Calculated properties

Crystal, Symmetry, Functional, Calculated band gap [eV], observed
rhombohedral PbYBiZrO6, No. 146, DFT-HSE06, 4.13, -
Cs2Sc(HPO3)2F, P-3m1, G0W0 with spin-orbit coupling, 8.54, -
LiBeN, R3m, DFT-HSE06, 3.91, -
Zn2SeS, P-4m2, G0W0 with spin-orbit coupling, 3.00, -
orthorhombic Co2RhS4, No. 74, DFT-HSE06, 1.48, -
tetragonal AgCd2AlS4, No. 121, DFT-r2SCAN, 1.80, -
cubic Au3Sn2Si3P6, No. 217, DFT-HSE06, 0.32, -
RbKSi6As6, Cm, DFT-HSE06, 1.63, -
Li3Nb2Mo2Ru4GaGe3, Cm, DFT-HSE06, 0.00, -
Cs2NiAs2, Cmcm, DFT-r2SCAN, 0.61, -
Ag2SiO3, P21/c, DFT-HSE06, 1.73, -
NaCl-type strontium oxide, -, DFT-HSE06, 4.79, band gap = 5.8 eV
monoclinic BiZn(OH)Te2·5H2O, No. 8, DFT-HSE06, 1.72, -
rhombohedral NbC6, No. 166, DFT-r2SCAN, 0.00, -
monoclinic Cs2Cd3SnSe6, No. 15, DFT-HSE06, 1.96, -
Ag2Be6GaAlO10, P-3m1, DFT-HSE06, 2.71, -